Compound & Symmetry & Method & Result \\
\hline
Rb₄MgH₆ & #128 & r²SCAN shifted to the HSE06 gap & optical absorption edge at 1 μm⁻¹ (direct transitions only) 3.70 eV; calculated E_onset − Eg 0.59 eV; optical absorption edge at 10 μm⁻¹ (direct transitions only) 4.61 eV; linear absorption coefficient (direct transitions, 589 nm) 0.00 per μm; photovoltaic efficiency limit of a 0.5 μm film from direct optical transitions 0.7 % \\
K3GaSe3 & P21/c & r²SCAN+rVV10 & average Bader volume of K 22.7 Å³; average Bader volume of Ga 14.3 Å³; average Bader volume of Se 43.3 Å³ \\